Calculated properties

When NH2 on Ru(10-15) with preadsorbed ethylbenzene (1.8 molecules/nm²) (1.69 nm² cell, PhEt: ethylbenzene) is calculated with optB88-vdW//rev-vdW-DF2 (remark: the same calculation in rev-vdW-DF2 missed its lab check on clean surfaces; the clean surface's cell may differ in width), the change in E_ads with respect to the pristine surface (positive = less strongly bound) is 0.19 eV.

We ran r²SCAN+rVV10//rev-vdW-DF2 on H2 adsorbed on Mo(110) precovered with 2.3 (EtCp) per nm² (1.75 nm² cell) (remark: the same calculation in rev-vdW-DF2 missed its lab check on clean surfaces; an adsorbed state may be short-lived; it may split as it lands; the clean surface's cell may differ in width) and found that its change in E_ads with respect to the pristine surface (positive = less strongly bound) is 0.20 eV.

We ran r²SCAN+rVV10//rev-vdW-DF2 on SiH3Cl adsorbed on Ru/Si-terminated CsCl-type RuSi(110) precovered with 6.2 CO per nm² (0.97 nm² cell) (remark: the same calculation in rev-vdW-DF2 missed its lab check on clean surfaces; it may split as it lands; an adsorbed state may be short-lived) and found that its change in E_ads with respect to the pristine surface (positive = less strongly bound) is 0.62 eV.

We ran rev-vdW-DF2 on SiH4 adsorbed on Si-terminated MnP-type RhSi(011) (axes b < a < c) precovered with 4.4 CH2CHCH2 per nm² (slab cell with a surface area of 1.58 nm²) (remark: this method missed its lab check on clean surfaces; it binds differently on the clean surface) and found that its change in E_ads with respect to the pristine surface (positive = less strongly bound) is 0.18 eV.

When adsorbed H atom on the Si-terminated (112) surface of tetragonal MoSi2 carrying 2.4 preadsorbed (CH3)3CN per nm² (slab cell with a surface area of 1.65 nm²) is calculated with rev-vdW-DF2 (remark: this method missed its lab check on clean surfaces; the clean surface's cell may differ in width), the change in E_ads with respect to the pristine surface (positive = less strongly bound) is -0.09 eV.

When SiH3CH3 adsorbed on a silicon-terminated NbSi2(10-12) slab precovered with 16.3 fluorine atoms per nm² (slab cell with a surface area of 1.53 nm²) is calculated with r²SCAN+rVV10//rev-vdW-DF2 (remark: the same calculation in rev-vdW-DF2 missed its lab check on clean surfaces; the surface itself rearranges; it may split as it lands; the layer has a lower arrangement that the search missed; may include a further rebuilding of the surface; it binds differently on the clean surface), the change in E_ads with respect to the pristine surface (positive = less strongly bound) is 0.58 eV.

When CH3 adsorbed on Si-terminated CoSi2(111) precovered with 2.7 Me-amd per nm² (1.49 nm² cell, Me-amd: N,N'-dimethylacetamidinate) is calculated with r²SCAN+rVV10//rev-vdW-DF2 (remark: the same calculation in rev-vdW-DF2 missed its lab check on clean surfaces; the layer has a lower arrangement that the search missed; the clean surface's cell may differ in width), the change in E_ads with respect to the pristine surface (positive = less strongly bound) is 0.10 eV.

We ran rev-vdW-DF2 on O3 adsorbed on Ir(111) precovered with hexafluoroacetylacetonate at 1.9 per nm² (1.61 nm² cell, hfac: hexafluoroacetylacetonate) (remark: this method missed its lab check on clean surfaces; the layer rearranges into a higher form than its reference, and a lower one may exist; an adsorbed state may be short-lived; it may split as it lands; the clean surface was searched harder than the layer; the clean surface's cell may differ in width) and found that its change in E_ads with respect to the pristine surface (positive = less strongly bound) is 0.17 eV.

We ran RPBE//rev-vdW-DF2 on PtCl2(CO)2 adsorbed on Si-terminated PtSi(011) (b < a < c) precovered with 15.8 Si nm⁻² (slab cell with a surface area of 1.58 nm²) (remark: the same calculation in rev-vdW-DF2 missed its lab check on clean surfaces; the surface itself rearranges; an adsorbed state may be short-lived; a pose with a barely broken bond is lower; it may split as it lands; the search may have missed a lower arrangement of the layer; the clean surface was searched harder than the layer) and found that its change in E_ads with respect to the pristine surface (positive = less strongly bound) is 0.14 eV.

When Ti(N(CH3)2)2Cl2 adsorbed on Si-terminated C54-TiSi2(111) precovered with 8.8 Si per nm² (slab cell with a surface area of 1.36 nm²) is calculated with RPBE//rev-vdW-DF2 (remark: the same calculation in rev-vdW-DF2 missed its lab check on clean surfaces; it binds differently on the clean surface), the change in E_ads with respect to the pristine surface (positive = less strongly bound) is 0.66 eV.

We ran optB88-vdW//rev-vdW-DF2 on Al(CH3)3 on γ-TiAl(110), Al-terminated, precovered with F (17.5 nm⁻²) (slab cell with a surface area of 1.37 nm²) (remark: the same calculation in rev-vdW-DF2 missed its lab check on clean surfaces; the surface itself rearranges; an adsorbed state may be short-lived; the layer has a lower arrangement that the search missed; the search may have missed a lower arrangement of the layer; may include a further rebuilding of the surface; it binds differently on the clean surface) and found that its change in E_ads with respect to the pristine surface (positive = less strongly bound) is -0.11 eV.

We ran rev-vdW-DF2 on H2O(ad) on a Rh(111) slab preloaded with 1.9 C5H4Et groups per nm² (slab cell with a surface area of 1.57 nm²) (remark: this method missed its lab check on clean surfaces; the clean surface's cell may differ in width; it binds differently on the clean surface) and found that its change in E_ads with respect to the pristine surface (positive = less strongly bound) is 0.06 eV.

We ran r²SCAN+rVV10//rev-vdW-DF2 on Ta(CH3)3Cl2* on Al-terminated Al3Ta(110) precovered by CH3CH(CH2)CH3* at 3.6 nm⁻² (slab cell with a surface area of 1.4 nm²) (remark: the same calculation in rev-vdW-DF2 missed its lab check on clean surfaces; it binds differently on the clean surface) and found that its change in E_ads with respect to the pristine surface (positive = less strongly bound) is 0.05 eV.

We ran rev-vdW-DF2 on RuCl2(CO)3* on Al-terminated RuAl(100) precovered by C2H5* at 3.7 nm⁻² (slab cell with a surface area of 1.07 nm²) (remark: this method missed its lab check on clean surfaces; the layer rearranges into a higher form than its reference, and a lower one may exist; an adsorbed state may be short-lived; it may split as it lands; it binds differently on the clean surface) and found that its change in E_ads with respect to the pristine surface (positive = less strongly bound) is 0.96 eV.

When WO2Cl2 adsorbed on (112)-oriented, Si-terminated tetragonal WSi2 after prior adsorption of 5.6 I atoms/nm² (slab cell with a surface area of 1.24 nm²) is calculated with rev-vdW-DF2 (remark: this method missed its lab check on clean surfaces; the surface itself rearranges; the layer rearranges into a lower form than its reference; an adsorbed state may be short-lived; it may split as it lands; may include a further rebuilding of the surface), the change in E_ads with respect to the pristine surface (positive = less strongly bound) is 1.69 eV.

When SiH2I2 adsorbed on Ni-terminated δ-Ni2Si(100) (axes b < a < c) precovered with 2.9 CH2CHCH2 per nm² (1.05 nm² cell) is calculated with rev-vdW-DF2 (remark: this method missed its lab check on clean surfaces; the layer rearranges into a higher form than its reference, and a lower one may exist; it may split as it lands; an adsorbate has partly split; an adsorbed state may be short-lived), the change in E_ads with respect to the pristine surface (positive = less strongly bound) is 1.23 eV.